Simulation summary

At the HSE06 with spin–orbit coupling level, electrons in Sn2OF2 (space group C2/m) shows a maximum power factor per unit relaxation time (PF/τ) at 300 K of 11 ×10¹⁰ W/(m K² s), a maximum power factor per unit relaxation time (PF/τ) at 600 K of 29 ×10¹⁰ W/(m K² s) and a maximum power factor per unit relaxation time (PF/τ) at 900 K of 47 ×10¹⁰ W/(m K² s). At the r2SCAN+rVV10 level, tetragonal Sr₂CuO₂I₂ (space group I4/mmm) (600 K) shows a median speed of heat-carrying phonons along the lowest-κ direction of 1.4 km s⁻¹ and a median phonon lifetime (heat-carrying modes, minimum-κ direction) of 27 ps. At the r2SCAN+rVV10 level, CaY2Se4 (space group Imma) (at 300 K) shows a Λ_median of heat-carrying phonons of 36 nm, a median phonon group velocity (heat-carrying modes) of 2.2 km s⁻¹ and a median heat-carrier lifetime of 17 ps. At the DFT-r2SCAN level, NiAs-type IrSn shows a maximum phonon frequency of 202 cm-1, an average phonon frequency of 128 cm-1, a Debye temperature from the first moment of the phonon density of states of 245 K, a maximum phonon gap of 0 cm-1, a zero-point energy (ZPE) of 23.7 meV per atom and a specific heat c_v at 298 K of 0.155 J/(g K). In experiments on BiI3 (R-3), the formation enthalpy is -150.6 kJ/mol (298 K). At the r2SCAN+rVV10 level, rhombohedral bismuth(III) iodide shows a formation energy per atom of -0.51 eV atom⁻¹. According to r2SCAN with spin–orbit coupling, mobile holes (h⁺) in monoclinic Ag₂CdGeTe₂Se₂ (space group C2) (remark: The undoped crystal's own electrons and holes change the coefficient by 10 μV/K or more up to 10¹⁹ per cm³ at 600 K and up to 10²⁰ at 900 K, and the second set's often at heavier doping and lower temperature too. Those values, of which some even have their sign reversed, hang on the gap, and on giving electrons and holes the same relaxation time. r2SCAN usually makes a gap too narrow. HSE06 gives these bands a gap of 0.67 eV) has a thermoelectric power (TEP) at 600 K with doping of 1e+18 per cubic centimetre of -64 μV K⁻¹, a thermoelectric power (TEP) at 600 K with doping of 1e+19 per cubic centimetre of 358 μV K⁻¹, a thermoelectric power (TEP) at 600 K with doping of 1e+20 per cubic centimetre of 234 μV K⁻¹ and a thermoelectric power (TEP) at 600 K with doping of 1e+21 per cubic centimetre of 107 μV K⁻¹. At the DFT-r2SCAN level, Rh3Tl2S2 (space group R-3m) shows an electronic density of states N(E_F) with SO coupling of 0.62 per eV per atom. According to DFT-r2SCAN, monoclinic K₂Zn₃O₄ (space group C2/c) (300 K) has a cubic anharmonic force as a percentage of the harmonic force at classical thermal displacements of 24, a four-phonon share of heat-carrying phonon scattering in per cent of 9 and a coherences' conductivity κ_C as a percentage of total lattice thermal conductivity of 14.